| Crystal | Space group | System | Theory | Remark | Result |
|---|---|---|---|---|---|
| cubic diamond (C) | - | In_C center, charge +1, spin 1, about C3v symmetry, nucleus: C with 3 C at 1.50 Å and 1 In at 1.88 Å, 3.14 Å from the atom with the most spin | PBEsol on HSE06 geometries | - | isotropic HFCC for ¹³C -2.34 MHz; ¹³C anisotropic hyperfine parameter b (A∥ = a + 2b) -0.73 MHz; spin-up minus spin-down electron count in the atom's Voronoi cell 0.008 electrons |
| tellurobismuthite (Bi2Te3) | - | Mo_i center | DFT-HSE06 | - | nearest-neighbor Mo-Te distance (charge state +3) 2.83 Å; nearest-neighbor Mo-Te distance (charge state +1) 2.78 Å; nearest-neighbor Mo-Te distance (charge state 0) 2.81 Å |
| bare RuO2(110) | - | ordered monolayer of the sulfonic acid C12H26O3S (R-SO3H → RSO3* + H*, R = dodecyl, H* on a surface anion), 3.4 molecules per nm², 2 per cell | r2SCAN+rVV10 on rev-vdW-DF2 geometries | not checked against measurements; r2SCAN+rVV10's magnetism here may be an artefact | bare-substrate work function 5.61 eV |
| α-cristobalite SiO2(101) with 4.9 single silanols per nm² | - | reaction O-Y(C5H5)2* + H2O → O-Y(C5H5)(OH)* + CpH (co-reactant's ligand exchange; following O-H* + YCp3 → O-Y(C5H5)2* + CpH; the grafted Y is bonded to one O and one OH of the surface), 1.63 nm² cell | HSE06-D3(BJ)//r2SCAN+rVV10 | r2SCAN+rVV10 missed its lab check on barriers; the path ends above the lowest product, and the step's own rise may be far lower | maximum rise in energy from any state to a later one on the full reaction and desorption profile 1.79 eV |
| amorphous indium gallium zinc oxide with an atomic ratio of In:Ga:Zn = 3:2:1 | - | O atom (bonded to 1 In, 1 Ga and 2 Zn; 2.51 Å from the defect) at interstitial H (charge -1; as H on metal; nearest metals Zn at 1.7 Å, In at 2.0 Å, Ga at 3.0 Å, In at 3.3 Å and Zn at 3.4 Å) | HSE06 on r2SCAN geometries | such values missed their lab check; a learned potential made the glass; usually not the lowest form at this charge; includes a lasting rearrangement of the glass | ¹⁷O QCC (C_Q) -3.52 MHz |
| clean Al(111) | - | surface Al atom (bonded to H and 9 Al; level with the adsorbate-free surface's top heavy atom; one of 2 alike) beside the adsorbed product of the step H2 → H* + H* (H2 dissociates at a bond to H), coverage 0.91 per nm² | r2SCAN ΔSCF on r2SCAN+rVV10 geometries | its lab check passed, but had no case like this; the product may have lower forms | Al 2p3/2 BE (vs. EF, one-point calibration to experiment) 72.76 eV; Al 2p3/2 core-level shift with respect to the substrate line 0.11 eV; initial-state contribution to the substrate-referenced aluminum 2p3/2 binding-energy shift 0.19 eV; final-state (screening) contribution to the Al 2p3/2 binding energy shift from the substrate line -0.08 eV |
| gas-phase dissociation RuCp2 → RuCp + Cp | - | - | CCSD(T)//ωB97X-D3(BJ) | not checked against measurements | bond dissociation energy at 0 K 6.27 eV |
| amorphous In-Ga-O with In:Ga = 1:2 | - | In atom (with a share of the trapped electrons; neighbours O at 2.09, 2.18, 2.19 and 2.33 Å; nearest metal Ga at 2.96 Å; 1.95 Å from the defect) at an O vacancy (charge 0; the missing O was bonded to 3 In and 1 Ga; nearest metals Ga at 1.8 Å, In at 2.0 Å, In at 2.0 Å, In at 2.8 Å and In at 3.6 Å) | HSE06 ΔSCF on r2SCAN geometries | not checked against measurements; a learned potential made the glass | In 3d core-level binding energy shift relative to the In average in the defect-free film -0.52 eV |
| Mo | Im-3m | cleavage along a (100) plane doped with P at Mo sites, 2.52 P per nm² or 1 per 4 primitive cells of the plane, neutral cell, cut between atomic planes 1.58 Å apart | r2SCAN+rVV10 on r2SCAN geometries | not checked against measurements; r2SCAN probably overstates the clean faces' magnetism | relaxed cleavage energy (sum over both faces) 6.57 J/m² |
| zincblende InAs | - | Sr_In center | DD-RSH-CAM | unreliable, as a larger cell changes the relaxation energy greatly; this method missed its lab check on levels | structural relaxation energy after a defect of charge -1 captures a hole 0.26 eV |
| tetragonal SrTiO3 | - | Cd_Ti center, charge -2, atom: O with 1 Ti at 1.81 Å, 1 Cd at 2.16 Å and 4 Sr at 2.51 to 3.11 Å, 2.2 Å from the defect | r2SCAN ΔSCF | such values missed their lab check | O 1s core-level shift relative to the same site in the perfect crystal -0.15 eV; O 1s core-level binding energy shift relative to the average over O sites in the perfect crystal -0.15 eV; initial-state term of ΔEB(O 1s) (defective minus perfect crystal, same site) -0.18 eV; final-state relaxation contribution to the O 1s BE shift from the perfect-lattice value at the same site 0.03 eV |
| (2×1) Si0.5Ge0.5(100) with one hydrogen atom chemisorbed on each atom of the surface dimers | - | etch step (*Ge)(*Si)GeF2 + HF(g) + H2O(g) → (*Ge)GeF3 + *SiH + H2O(g) (HF breaking the Ge-Si back bond, with H2O as the proton's relay; once the site has reacted with 1 HF), at the Ge that starts bonded to F at 1.75, F at 1.77, Si at 2.39 and Ge at 2.43 Å, whose 2.39 Å bond breaks, 1.22 nm² cell | HSE06-D3(BJ)//r2SCAN+rVV10 | not checked against measurements; one random arrangement of the alloy | co-adsorption energy of the two reactant molecules (negative if bound) -0.91 eV; relative energy of the separated products (separated reactants = 0) -0.10 eV; reaction energy from separated reactants to adsorbed products -0.29 eV; E_des of the gaseous product 0.19 eV |